Simulation summary

PBEsol run on LaPdSi [P63/mmc], (11-20) surface, 4.2 Å film finished: work function = 3.8 eV
HSE06 run on Ag5Cu4 [Fmmm, no. 69], (010) slab, 4.0 Å film (remark: doubtful: it includes the strain energy of another functional's geometry) finished: specific surface energy = 1.0 J/m2
r2SCAN run on Ta2VN3 [P-6m2], F substituting for N (next to 6 Ta), 1 in 12 finished: lattice constant a = 2.894 Å, length of lattice vector c = 8.505 Å, average distance from the impurity site to the 6 nearest atoms = 2.296 Å, ΔV/V (per-atom volumes) = 1.444 %
PBEsol run on LaScO3 [R-3, no. 148] finished: formation energy from the elements = -3.5 eV/atom
TM run on YGaN2 [P3m1, no. 156], (11-20) slab, 5.3 Å film (remark: doubtful: the cell isn't fully relaxed) finished: ionization potential = 3.8 eV
EV93 run on Ba2ZnBi2 [Cmc21], (100) surface, 9.7 Å film finished: electron affinity χ = 2.6 eV
SevenNet-0 (machine-learned potential) run on In2GaAl3Sb6 [Pmm2], Ge substituting for Al (site 1 of 2), 1 in 6 finished: substitution energy = 0.6 eV
HSE06 run on Bi3InSe6 [P21/m, no. 11] finished: computed E_g^dir = 1.089 eV
PBEsol+D3(BJ) run on skippenite (Bi2Se2Te), Ge_Se, 1 in 14 (remark: doubtful: it includes the strain energy of another functional's geometry) finished: substitution energy = 1.6 eV
HSE06 run on Y3PTe2 [P-3m1, no. 164] finished: mean density of states in a window of roughly ±0.2 eV centred on E_F = 0.363 states/eV per atom
HSE06 run on CaZn [Pm-3m, no. 221], (110) slab, 15.3 Å film finished: computed band gap = 0.0 eV
HSE06 run on CaNiGa4 [Pmma], neutral Ga vacancy (next to 2 Ca, 8 Ga and 2 Ni), 24-atom cell, from the pure elements (remark: doubtful: it includes the strain energy of another functional's geometry) finished: energy of formation = 0.1 eV
LDA (VWN) run on Pt3NiAl5 [P3m1, no. 156], Pb_Al (site 4 of 5), 1 in 20 finished: mean density of states in a window of roughly ±0.4 eV centred on E_F = 0.525 states/eV per atom
LDA run on Hf5Zn [P4/mmm, no. 123] (remark: doubtful: it includes the strain energy of another functional's geometry) finished: formation energy from the elements = 0.0 eV/atom
PBEsol run on CrGe, thin film exposing the (10-10) face, about 12 Å thick, with Ga for the outermost Ge finished: mean density of states in a window of roughly ±0.2 eV centred on E_F = 0.766 states/eV per atom
r2SCAN run on Fe2Co3Ni2 [C2/m, no. 12] finished: mean density of states in a window of roughly ±0.2 eV centred on E_F = 0.755 states/eV per atom, spin polarization P close to the Fermi level = -63.56 %, max. atomic spin moment m_s = 3.003 Bohr magnetons